r2SCAN predicts that BaSrSn2 in #63 has an elastic constant (C11) of 68.0 GPa, an elastic constant (C12) of 19.1 GPa, an elastic constant (C13) of 22.0 GPa, an elastic constant (C22) of 47.2 GPa, an elastic constant (C23) of 14.1 GPa and an elastic constant (C33) of 75.5 GPa.
r2SCAN+rVV10 gives Ba3TlBr in #11 an elastic constant (C46) of 0.8 GPa.
r2SCAN+rVV10 gives C18H24Au2Cl2N8P2 in P-1 an elastic constant (C24) of -0.1 GPa, an elastic constant (C25) of -1.0 GPa, an elastic constant (C26) of -0.3 GPa, an elastic constant (C34) of 0.1 GPa, an elastic constant (C35) of -4.0 GPa and an elastic constant (C36) of -1.2 GPa.
r2SCAN gives Pd4GeSi3 in #6 an elastic constant (C11) of 237 GPa, an elastic constant (C12) of 128 GPa, an elastic constant (C13) of 106 GPa, an elastic constant (C22) of 180 GPa, an elastic constant (C23) of 141 GPa and an elastic constant (C33) of 235 GPa.
r2SCAN+rVV10 predicts that La9Bi5O5 in #85 has an elastic constant (C11) of 139 GPa, an elastic constant (C12) of 43.8 GPa, an elastic constant (C13) of 28.5 GPa, an elastic constant (C33) of 144 GPa, an elastic constant (C44) of 22.3 GPa and an elastic constant (C66) of 31.3 GPa.
r2SCAN+U gives AgNiAuO4 in #74 an elastic constant (C44) of 48.0 GPa, an elastic constant (C55) of 17.2 GPa and an elastic constant (C66) of 17.9 GPa.
r2SCAN gives LaPtGa2Ge in #107 an elastic constant (C11) of 151 GPa, an elastic constant (C12) of 64.3 GPa, an elastic constant (C13) of 71.6 GPa, an elastic constant (C33) of 155 GPa, an elastic constant (C44) of 49.7 GPa and an elastic constant (C66) of 49.0 GPa.
r2SCAN+rVV10 predicts that C3H14Cl5N in Cc has an elastic constant (C44) of 5.7 GPa, an elastic constant (C55) of 3.3 GPa, an elastic constant (C66) of 3.5 GPa, an elastic constant (C15) of 0.8 GPa, an elastic constant (C25) of 0.9 GPa and an elastic constant (C35) of -0.4 GPa.
r2SCAN gives La2NiGaSe5 in #36 an elastic constant (C11) of 131 GPa, an elastic constant (C12) of 40.6 GPa, an elastic constant (C13) of 37.7 GPa, an elastic constant (C22) of 75.7 GPa, an elastic constant (C23) of 25.2 GPa and an elastic constant (C33) of 74.2 GPa.
r2SCAN predicts that Ag3PO4 in #31 has an elastic constant (C44) of 7.5 GPa, an elastic constant (C55) of 0.9 GPa and an elastic constant (C66) of 28.0 GPa.
r2SCAN gives Ca3NbO6 in P21/c an elastic constant (C46) of -1.5 GPa.
r2SCAN gives DyMnB4 in #55 an elastic constant (C11) of 510 GPa, an elastic constant (C12) of 62.5 GPa, an elastic constant (C13) of 74.2 GPa, an elastic constant (C22) of 501 GPa, an elastic constant (C23) of 70.5 GPa and an elastic constant (C33) of 344 GPa.
r2SCAN gives Ba2InGa3 in #8 an elastic constant (C46) of 1.0 GPa.
r2SCAN+rVV10 predicts that Ba3Pd2Sb4 in #12 has an elastic constant (C11) of 72.2 GPa, an elastic constant (C12) of 36.6 GPa, an elastic constant (C13) of 33.9 GPa, an elastic constant (C22) of 106 GPa, an elastic constant (C23) of 41.3 GPa and an elastic constant (C33) of 82.3 GPa.
r2SCAN predicts that Na3Sr in #71 has an elastic constant (C44) of 2.9 GPa, an elastic constant (C55) of 7.2 GPa and an elastic constant (C66) of 6.6 GPa.
r2SCAN predicts that HgTeO3 in #2 has an elastic constant (C44) of 11.8 GPa, an elastic constant (C55) of 13.5 GPa, an elastic constant (C66) of 27.0 GPa, an elastic constant (C14) of 4.7 GPa, an elastic constant (C15) of 9.9 GPa and an elastic constant (C16) of -3.5 GPa.
r2SCAN predicts that CuAl3 in #62 has an elastic constant (C11) of 160 GPa, an elastic constant (C12) of 66.6 GPa, an elastic constant (C13) of 81.6 GPa, an elastic constant (C22) of 183 GPa, an elastic constant (C23) of 67.9 GPa and an elastic constant (C33) of 149 GPa.
r2SCAN gives ferroelectric RbH2PO4 in #43 an elastic constant (C44) of 10.0 GPa, an elastic constant (C55) of 10.7 GPa and an elastic constant (C66) of 42.2 GPa.
r2SCAN predicts that Gd3Al5O12 garnet has an elastic constant (C11) of 331 GPa, an elastic constant (C12) of 112 GPa and an elastic constant (C44) of 108 GPa.
r2SCAN+rVV10 predicts that Sr8Sb4OF2 in #139 has an elastic constant (C11) of 89.9 GPa, an elastic constant (C12) of 28.0 GPa, an elastic constant (C13) of 21.2 GPa, an elastic constant (C33) of 99.1 GPa, an elastic constant (C44) of 23.5 GPa and an elastic constant (C66) of 38.0 GPa.
r2SCAN gives Ta4Ga2C in Pbam an elastic constant (C11) of 337 GPa, an elastic constant (C12) of 152 GPa, an elastic constant (C13) of 133 GPa, an elastic constant (C22) of 342 GPa, an elastic constant (C23) of 106 GPa and an elastic constant (C33) of 348 GPa.
r2SCAN predicts that FePd3Pt4 in #139 has an elastic constant (C11) of 304 GPa, an elastic constant (C12) of 196 GPa, an elastic constant (C13) of 180 GPa, an elastic constant (C33) of 301 GPa, an elastic constant (C44) of 98.5 GPa and an elastic constant (C66) of 121 GPa.
r2SCAN gives Ba3Ag4Ge2 in #12 an elastic constant (C46) of 0.6 GPa.
r2SCAN+U gives MnTiO4 in P2/c an elastic constant (C11) of 312 GPa, an elastic constant (C12) of 184 GPa, an elastic constant (C13) of 154 GPa, an elastic constant (C22) of 384 GPa, an elastic constant (C23) of 132 GPa and an elastic constant (C33) of 423 GPa.